At the DFT (r2SCAN) level, Pt<sub>6</sub>GaSi in I-42m, #121 shows a bare conduction-electron plasma energy E<sub>p</sub> of 3.46 eV, a minimum unscreened plasma energy over polarizations of 3.16 eV, a total solar absorptance of an opaque surface of 42 %, a luminous transmittance of a 10 nm thick film of 16 %, a hyperbolic spectral bandwidth Δ(ħω) of 0.00 eV and a mean interband ε″ (800–2500 nm) of 33.

According to DFT (r2SCAN), Mg2Ir3PdSi4 in P-4m2 has a bare conduction-electron plasma energy E<sub>p</sub> of 4.06 eV, a minimum unscreened plasma energy over polarizations of 2.92 eV, a lowest plasmon excitation energy of 19.66 eV, a −Re(ε)/Im(ε) at a wavelength of 633 nm of 0.27, a total solar absorptance of an opaque surface of 38 % and a luminous transmittance of a 10 nm thick film of 23 %.